DFT results

Calculations on InAlPSb(010) (Cc) (17.0 Å thick film) with r²SCAN yield a computed minimum direct band gap of 1.481 eV.

With r²SCAN, we obtain for a neutral vacant antimony site in Ga3AlP2Sb2 (C2) (32-atom simulation cell) a computed energy gap between occupied and unoccupied states of 0.000 eV.

With HSE06, we obtain for a neutral yttrium-on-bismuth antisite in YGeBi (Cmcm) (30-atom simulation cell) a near-Fermi-level density of states (DOS, window half-width ≈ 0.4 eV) of 0.342 states/eV per atom.

Calculations on a neutral Mo-on-Se antisite (site 1 of 4) in TaMoS2Se2 (P3m1) (36-atom cell, from the pure elements) with optB88-vdW (remark: doubtful: it includes the strain energy of another functional's geometry) yield an E_f of 4.22 eV.

With PBEsol, we obtain for Mg2MnPd3 (P-3m1) (remark: not the ground state; without LO-TO splitting) a highest-frequency Γ mode without LO–TO splitting of 295 cm-1.

With PBEsol, we obtain for a neutral sodium-on-thallium antisite in Na2TlAs (P2_1/m) (32-atom cell, chemical potentials of the pure elements) an E_f of -0.18 eV.

With r²SCAN, we obtain for Pd2Ni2Zn3 (R-3m) (remark: doubtful: it includes the strain energy of another functional's geometry) a heat of formation of -0.31 eV per atom.

With r2SCAN+D3(BJ)-ATM+SOC, we obtain for Na substituting for K in Rb3KAg2Sb2 (Pm) (1 in 4) (remark: doubtful: it includes the strain energy of another functional's geometry) a ΔE_sub of 0.33 eV.